Simulation summary

PBEsol predicts that famatinite-type Cu3SbSe4 has a DOS within ~0.4 eV of EF of 0.393 states/eV per atom.

SG4 predicts that substitutional copper on the rhodium site (CuRh) in tetragonal ytterbium rhodium silicide [I4/mmm, no. 139] (1-in-10 replacement) (remark: doubtful) has a DOS within ~0.4 eV of EF of 0.422 states/eV per atom.

vdW-DF3-opt1 gives Pb substituting for Al (next to 8 Al and 6 Mo) in Mo4Al3 [I4/mmm] (1 in 15) a DOS within ~0.4 eV of EF of 0.531 states/eV per atom.

mBEEF predicts that orthorhombic GePtZr [Pnma, no. 62] has a DOS within ~0.4 eV of EF of 0.253 states/eV per atom.

r²SCAN predicts that substitutional copper on the cobalt site (CuCo) in rhombohedral CoPd5 [R32, no. 155] (1-in-4 replacement) has a DOS within ~0.4 eV of EF of 1.188 states/eV per atom, a spin polarisation of the electronic states near the Fermi level of -44.92 %, a net spin magnetization integrated over the cell of 12.86 μB and a maximum local spin moment of 2.326 μB.

r²SCAN predicts that tetragonal Ag3AuSc2 [P4mm, no. 99] has a DOS within ~0.4 eV of EF of 0.353 states/eV per atom.

PBEsol predicts that a neutral Sc-on-Mo antisite in ScMo2Fe9 [R-3m] (36-atom cell) has a DOS within ~0.4 eV of EF of 1.235 states/eV per atom, a spin polarisation of the electronic states near the Fermi level of -3.12 %, a net spin magnetization integrated over the cell of 28.87 μB and a maximum local spin moment of 1.669 μB.

rVV10 gives substitutional selenium on the iodine site (SeI) (site 2 of 3) in orthorhombic ordered TiBr0.5I2.5 [Amm2, no. 38] (1-in-20 replacement) a DOS within ~0.4 eV of EF of 0.685 states/eV per atom, a spin polarisation of the electronic states near the Fermi level of 4.51 %, a net spin magnetization integrated over the cell of 0.965 μB and a maximum local spin moment of 0.278 μB.